Within DFT-PBEsol, a neutral Mg-on-Pt antisite (site 1 of 3) in Mg₄Pt₅Al (P4/mmm) (relative to the pure elements, supercell of 40 atoms) is found to have a formation energy of 1.53 eV. Within DFT (LDA), a Ru-on-Mg substitution in antifluorite Mg₂Ge (1 out of 32) (remark: doubtful: the moment doesn't fit the electron count, so bands are partly filled on this k-mesh) is found to have a calculated energy gap between occupied and unoccupied states of 0.000 eV. The (100) surface of WSi2C3 (I-4m2) (6.2 Å film) was studied in DFT (LDA), where its average DOS within approximately ±0.2 eV of the Fermi level equals 0.467 states/eV per atom. NbW (P4/nmm) was studied in PBEsol+DMFT, where its calculated E_gap equals 0.00 eV. Within HISS, an As-on-Pd substitution in TaPd₂ (Immm) (1 out of 18) is found to have an average DOS within approximately ±0.4 eV of the Fermi level of 0.367 states/eV per atom. Within DFT-r2SCAN, a neutral In-on-Sr antisite (17-fold site) in Sr₃Ag₂In₉ (C2/m) (28 atoms/cell) is found to have an average DOS within approximately ±0.4 eV of the Fermi level of 0.294 states/eV per atom. Within DFT-PBEsol, a Sr-on-U substitution in cubic Laves phase UAl₂ (1 out of 8) is found to have an energy of substitution of 0.27 eV. Within DFT-r2SCAN, the (100) face of ZrCoBC (P4/nmm) (6.7-Å-thick slab) is found to have an average DOS within approximately ±0.2 eV of the Fermi level of 0.468 states/eV per atom. Within r²SCAN+D3(BJ), PoHgSe2 (C2/m) is found to have a cell volume per atom of 28.6 Å^3/atom. The (110) face of Rb₂Ni₃S₄ (Fmmm) (7.5-Å-thick slab) was studied in WC, where its net magnetization equals 0.15 μB/atom. An Al-on-Zn substitution (12-fold site) in YPd₄Zn₈ (C2/m) (1 out of 16) was studied in DFT-HSE06, where its energy of substitution equals -0.59 eV. Ta₂VIr₃Rh₃Co₃ (P1̄) was studied in SevenNet-l3i5 (machine-learned potential), where its G_Hill equals 90.32 GPa, its polycrystalline Young's modulus (Hill) equals 243.0 GPa, its frequency of the highest optical mode at Γ in the computed cell equals 234.5 cm^-1, its excess enthalpy over a mechanical mixture of Pmmm VIrRhCo and Pmmm TaIrRhCo equals 0.923 meV per atom, its Poisson's ratio (Hill) equals 0.345 and its polycrystalline longitudinal elastic wave velocity v_l equals 5.098 km s⁻¹. SiBiTe3 (P-31m) was studied in rev-vdW-DF2, where its G_Hill equals 11.89 GPa, its polycrystalline Young's modulus (Hill) equals 30.31 GPa, its second-order elastic constant C11 equals 56.38 GPa, its second-order elastic constant C12 equals 20.67 GPa, its second-order elastic constant C13 equals 11.38 GPa and its second-order elastic constant C33 equals 23.84 GPa. The (101) face of Ti₄GeSi (P4/mcc) (7.7-Å-thick slab) was studied in N12, where its calculated E_gap equals 0.00 eV. LaH2Cl (R-3m) was studied in r²SCAN+D4, where its cell volume per atom equals 17.4 Å^3/atom. Within DFT-r2SCAN, KGaSe₂ (C2/c) is found to have a hole effective mass (harmonic mean over directions) of 1.165 m_0, a G_Hill of 8.99 GPa, a polycrystalline Young's modulus (Hill) of 22.88 GPa, a Poisson's ratio (Hill) of 0.273, a polycrystalline longitudinal elastic wave velocity v_l of 2.805 km s⁻¹ and a polycrystalline transverse sound velocity of 1.568 km s⁻¹. A Sn-on-In substitution in Nb₂Ir₂In (P4/mbm) (1 out of 6) was studied in TM, where its average DOS within approximately ±0.4 eV of the Fermi level equals 0.521 states/eV per atom. A neutral Se-on-S antisite (site 4 of 4) in Hf₂SnS₄Se₂ (P3m1) (36 atoms/cell) was studied in DSH+SOC, where its calculated largest energy gap near the Fermi level equals 1.279 eV and its calculated energy gap between occupied and unoccupied states equals 1.279 eV. A neutral P-on-Al antisite (site 2 of 3) in InAl5P6 (C222) (24-atom cell) was studied in DFT-r2SCAN, where its average nearest-neighbor outward relaxation at the defect site equals 0.018 Å and its maximum host-atom displacement Δr_max equals 0.052 Å. Within r²SCANh, Ca₂NiN₂ (I4/mmm) is found to have a calculated largest energy gap near the Fermi level of 2.040 eV, a calculated energy gap between occupied and unoccupied states of 2.040 eV and a largest local spin magnetic moment μ_spin of 1.240 Bohr magnetons. Within DFT-PBEsol, the (110) face of CdBiS₂Cl (C2/m) (11.3-Å-thick slab) is found to have an EA of 4.02 eV. Within DFT-PBEsol, BaNi₂Si (Pmmn) is found to have an E_form of -0.49 eV atom⁻¹. The (100) surface of Ti2Ta5 (I4/mmm) (8.2 Å film) was studied in DFT-PBEsol, where its electron work function equals 3.74 eV. A Zn-on-Si substitution in C40 CrSi₂ (1 out of 18) was studied in PBEsol+U+SOC (remark: doubtful: the moment doesn't fit the electron count, so bands are partly filled on this k-mesh), where its total spin magnetic moment of the cell equals 12.76 Bohr magnetons, its largest local spin magnetic moment μ_spin equals 2.165 Bohr magnetons and its largest single-atom μ_orb (magnitude) equals 0.007 Bohr magnetons.